First-principles data

Calculations on a C atom (in CO; bonded to O, and to 3 Ta of the surface) of reacted CO2 (split into CO (on Ta) and O (on Ta)) on bare Ta(110) surface (coverage 0.81 per nm²) with r2SCAN+rVV10 (remark: other products may be lower) yield a length of the C–O bond of 1.35 Å, a shortest C–Ta bond length to the surface of 2.00 Å, a longest C–Ta(surf) bond length of 2.21 Å and a vertical offset Δz from the highest non-H atom of the pre-adsorption surface of 1.3 Å.
With r2SCAN+rVV10, we obtain for a C atom (in C4O4W; bonded to O and W, and to 2 Co of the surface) of the adsorbed product of the step W(CO)5* → W(CO)4* + CO* (earlier: W(CO)6 dissociates at its bond to CO) on bare Co(0001) surface (coverage 1.19 per nm²) (remark: the product may have lower forms) a length of the C–O bond of 1.21 Å, a length of the C–W bond of 2.09 Å, a shortest C–Co bond length to the surface of 1.95 Å, a longest C–Co(surf) bond length of 2.41 Å and a vertical offset Δz from the highest non-H atom of the pre-adsorption surface of 1.8 Å.
With r2SCAN+rVV10, we obtain for a C atom (bonded to O and 2 C, and to O of the surface) of intact adsorbed hexafluoroacetylacetone (enol) on fluorinated m-HfO2(001) with 7.6 bridging F/nm² (coverage 0.95 per nm²) (remark: one of several forms of this termination; the surface is metastable, as it has a lower form; at best metastable, as a reacted form is lower) a length of the C–O bond of 1.39 Å, a min. C-C bond distance of 1.49 Å, an upper end of the C–C bond-length range of 1.55 Å, a C–O(surf) bond length of 1.45 Å and a vertical offset Δz from the highest non-H atom of the pre-adsorption surface of 1.3 Å.